When B at the Al position (B_Al) in chalcopyrite AgAlTe2 (1 of 8 replaced) is calculated with evGW@r²SCAN, the computed maximum bandgap in the neighbourhood of the Fermi energy is 2.101 eV and the computed ε(lowest unoccupied) − ε(highest occupied) is 2.101 eV. In the lab, undoped AgAlTe2 (chalcopyrite, I-42d) shows a band gap of 2.2 eV.
We ran HISS on a thin (001)-oriented layer of Nb-Ru compound Nb2Ru (ca. 10 Å thick, outermost niobium exchanged for tantalum) and found that its D(E) averaged from about 0.2 eV below to about 0.2 eV above EF is 1.131 states/eV per atom.